{"formula": "LaNbSi3 (lanthanum niobium silicide)", "sg": "P6_3/mmc", "case": "Sr dopant on a La site (SrLa), 1-in-6 replacement", "xc": "DFT (r2SCAN)", "unit-cell edge length a [Å]": 6.224, "unit-cell edge length c [Å]": 5.848, "average distance from the impurity site to the 12 nearest atoms [Å]": 3.194, "ΔV_atom/V_atom [%]": 0.337}
{"formula": "Mg-Cu-Zn compound Mg3Cu8Zn", "sg": "Cm", "xc": "DFT (r2SCAN)", "unit-cell edge length a [Å]": 8.463, "b lattice parameter [Å]": 4.871, "unit-cell edge length c [Å]": 8.442}
{"formula": "Zr-Ir-Co compound Zr2IrCo3", "sg": "R-3m", "xc": "DFT (PBEsol)", "unit-cell edge length a [Å]": 4.862, "unit-cell edge length c [Å]": 12.30}
{"formula": "CsMo3S3", "sg": "P63/m", "case": "Ru substituting for Mo, 1 in 12", "xc": "DFT (PBEsol)", "unit-cell edge length a [Å]": 9.236, "unit-cell edge length c [Å]": 4.392, "average distance from the impurity site to the 10 nearest atoms [Å]": 2.596, "ΔV_atom/V_atom [%]": -0.499}
{"formula": "Hf-Pd-Cu-Zn compound Hf3PdCu2Zn3", "sg": "P-62m", "xc": "DFT (PBEsol)", "remark": "doubtful: the k-mesh, or the interpolation on it, may be too coarse", "unit-cell edge length a [Å]": 7.175, "unit-cell edge length c [Å]": 3.166}
{"formula": "Pb3Cd3S5Se", "sg": "P1", "xc": "DFT (r2SCAN)", "unit-cell edge length a [Å]": 4.058, "b lattice parameter [Å]": 7.037, "unit-cell edge length c [Å]": 10.78}
{"formula": "Cu2AlS3", "sg": "Cc", "xc": "DFT (r2SCAN)", "unit-cell edge length a [Å]": 6.454, "b lattice parameter [Å]": 11.16, "unit-cell edge length c [Å]": 6.403}
{"formula": "BaOsCoO6 (barium osmium cobalt oxide)", "sg": "P312", "xc": "DFT (r2SCAN)", "unit-cell edge length a [Å]": 5.085, "unit-cell edge length c [Å]": 5.645}
{"formula": "AuAg5In2", "sg": "Pbam", "xc": "DFT (r2SCAN)", "unit-cell edge length a [Å]": 5.949, "b lattice parameter [Å]": 11.94, "unit-cell edge length c [Å]": 4.135}
{"formula": "Cs4SSe", "sg": "R-3m", "case": "I dopant on a S site (IS), 1-in-4 replacement", "xc": "DFT (r2SCAN)", "unit-cell edge length a [Å]": 5.979, "unit-cell edge length c [Å]": 29.18, "average distance from the impurity site to the 8 nearest atoms [Å]": 3.956, "ΔV_atom/V_atom [%]": 5.198}
{"formula": "Zr2GaSe4 (zirconium gallium selenide)", "sg": "P2/m", "xc": "DFT (PBEsol)", "unit-cell edge length a [Å]": 6.384, "b lattice parameter [Å]": 3.681, "unit-cell edge length c [Å]": 7.463, "crystal density [g/cm³]": 5.379, "average nearest-neighbour interatomic distance [Å]": 2.720, "average distance between Se and its 4 nearest neighbours [Å]": 2.758}
{"formula": "BiIn9Y6La3Te17", "sg": "P1", "xc": "DFT (r2SCAN)", "unit-cell edge length a [Å]": 10.53, "b lattice parameter [Å]": 10.54, "unit-cell edge length c [Å]": 13.09}
{"formula": "Mn23C6 (manganese carbide)", "sg": "Fm-3m", "case": "Sn dopant on a Mn site (SnMn) (3-fold site), 1-in-23 replacement", "xc": "DFT (PBEsol)", "remark": "doubtful", "unit-cell edge length a [Å]": 10.37, "average distance from the impurity site to the 3 nearest atoms [Å]": 2.359, "ΔV_atom/V_atom [%]": 3.843}
{"formula": "MgZn2S3 (magnesium zinc sulfide)", "sg": "P31m", "case": "P dopant on a S site (PS) (next to 4 Zn), 1-in-18 replacement", "xc": "DFT (r2SCAN)", "unit-cell edge length a [Å]": 6.695, "unit-cell edge length c [Å]": 6.368, "average distance from the impurity site to the 4 nearest atoms [Å]": 2.340, "ΔV_atom/V_atom [%]": 0.215}
{"formula": "ZnCs2Po2", "sg": "C2/c", "case": "Cd dopant on a Zn site (CdZn), 1-in-6 replacement", "xc": "DFT (PBEsol)", "unit-cell edge length a [Å]": 10.78, "b lattice parameter [Å]": 15.40, "unit-cell edge length c [Å]": 7.346, "average distance from the impurity site to the 4 nearest atoms [Å]": 2.915, "ΔV_atom/V_atom [%]": 1.055}
{"formula": "VMo3Se7Te", "sg": "P3m1", "case": "Sb dopant on a Se site (Sb(Se)) (site 4 of 7), 1-in-21 replacement", "xc": "r2SCAN+D3(BJ)", "unit-cell edge length a [Å]": 3.340, "unit-cell edge length c [Å]": 26.23, "average distance from the impurity site to the 3 nearest atoms [Å]": 2.765, "ΔV_atom/V_atom [%]": 0.637}
{"formula": "Al3GaP3Sb", "sg": "R3m", "case": "As dopant on a P site (AsP), 8.33% As doping", "xc": "hybrid DFT (HSE06)", "unit-cell edge length a [Å]": 8.002, "unit-cell edge length c [Å]": 9.790, "average distance from the impurity site to the 4 nearest atoms [Å]": 2.476, "ΔV_atom/V_atom [%]": 0.687}
{"formula": "CdHg3Zn4S8", "sg": "P3m1", "xc": "DFT (r2SCAN)", "unit-cell edge length a [Å]": 3.972, "unit-cell edge length c [Å]": 26.42}
{"formula": "YCoF5 (yttrium cobalt fluoride)", "sg": "C2/c", "xc": "DFT (r2SCAN)", "unit-cell edge length a [Å]": 8.956, "b lattice parameter [Å]": 6.666, "unit-cell edge length c [Å]": 7.492}
{"formula": "Sc-Fe-Ga compound Sc3Fe8Ga", "sg": "R3m", "case": "Pt dopant on a Fe site (PtFe) (site 2 of 4), 4.17% Pt doping", "xc": "DFT (PBEsol)", "unit-cell edge length a [Å]": 4.795, "unit-cell edge length c [Å]": 23.80, "average distance from the impurity site to the 6 nearest atoms [Å]": 2.517, "ΔV_atom/V_atom [%]": 1.349}
{"formula": "La2MoO6 (lanthanum molybdenum oxide)", "sg": "I4_1/acd", "case": "W dopant on a Mo site (WMo), 1-in-4 replacement", "xc": "DFT (r2SCAN)", "unit-cell edge length a [Å]": 5.798, "unit-cell edge length c [Å]": 32.16, "average distance from the impurity site to the 4 nearest atoms [Å]": 1.791, "ΔV_atom/V_atom [%]": 0.047}
{"formula": "A15 SnV3", "sg": "Pm-3n", "case": "Mo dopant on a vanadium site (Mo(V)), 1-in-24 replacement", "xc": "DFT (r2SCAN)", "unit-cell edge length a [Å]": 4.941, "average distance from the impurity site to the 14 nearest atoms [Å]": 2.878, "ΔV_atom/V_atom [%]": 0.400}
{"formula": "InSbGeTe4", "case": "Cd dopant on an In site (CdIn) in a sheet, 1-in-4 replacement", "xc": "DFT (r2SCAN)", "unit-cell edge length a [Å]": 4.261, "thickness between the outermost atoms [Å]": 10.65, "average distance from the impurity site to the 6 nearest atoms [Å]": 3.083, "relative change in area per atom [%]": -0.241}
{"formula": "BaSb (barium antimonide)", "sg": "P-1", "xc": "DFT (r2SCAN)", "unit-cell edge length a [Å]": 4.876, "b lattice parameter [Å]": 5.324, "unit-cell edge length c [Å]": 6.769, "crystal density [g/cm³]": 5.334, "average nearest-neighbour interatomic distance [Å]": 3.196, "mean Sb NN distance [Å]": 2.882}
{"formula": "Sc2GeSe", "sg": "R-3m", "xc": "DFT (PBEsol)", "unit-cell edge length a [Å]": 3.816, "unit-cell edge length c [Å]": 19.08, "crystal density [g/cm³]": 4.999, "average nearest-neighbour interatomic distance [Å]": 2.700, "min. internuclear distance [Å]": 2.683}
{"formula": "TaNbO5", "sg": "C2", "case": "N substituting for O (site 2 of 6), 5% N", "xc": "DFT (r2SCAN)", "unit-cell edge length a [Å]": 12.89, "b lattice parameter [Å]": 4.883, "unit-cell edge length c [Å]": 5.559, "average distance from the impurity site to the 2 nearest atoms [Å]": 1.981, "ΔV_atom/V_atom [%]": 0.711}
{"formula": "NaInGe", "sg": "F-43m", "case": "Cd substituting for Na, 1 in 8", "xc": "DFT (r2SCAN)", "unit-cell edge length a [Å]": 6.632, "average distance from the impurity site to the 4 nearest atoms [Å]": 2.803, "ΔV_atom/V_atom [%]": 1.425}
{"formula": "Mn3C2 (manganese carbide)", "sg": "R-3c", "xc": "DFT (r2SCAN)", "unit-cell edge length a [Å]": 4.991, "unit-cell edge length c [Å]": 13.31, "crystal density [g/cm³]": 6.553, "average nearest-neighbour interatomic distance [Å]": 1.948, "min. internuclear distance [Å]": 1.948}
{"formula": "SrCaSn2Te4", "sg": "P2/m", "xc": "DFT (r2SCAN)", "unit-cell edge length a [Å]": 7.930, "b lattice parameter [Å]": 4.577, "unit-cell edge length c [Å]": 7.989}
{"formula": "Ba2SH2", "sg": "P-3m1", "xc": "hybrid DFT (HSE06)", "unit-cell edge length a [Å]": 4.501, "unit-cell edge length c [Å]": 7.322}
{"formula": "wadsleyite (Mg2SiO4)", "sg": "Imma", "case": "In dopant on a Mg site (InMg) (site 1 of 3), 1-in-8 replacement", "xc": "DFT (r2SCAN)", "unit-cell edge length a [Å]": 5.821, "b lattice parameter [Å]": 11.61, "unit-cell edge length c [Å]": 8.391, "average distance from the impurity site to the 6 nearest atoms [Å]": 2.259, "ΔV_atom/V_atom [%]": 5.374}
{"formula": "Nb4O5 (niobium oxide)", "sg": "P4_2/nmc", "case": "Hf dopant on a Nb site (HfNb), 1-in-16 replacement", "xc": "DFT (r2SCAN)", "unit-cell edge length a [Å]": 6.669, "unit-cell edge length c [Å]": 4.854, "average distance from the impurity site to the 5 nearest atoms [Å]": 2.099, "ΔV_atom/V_atom [%]": 1.121}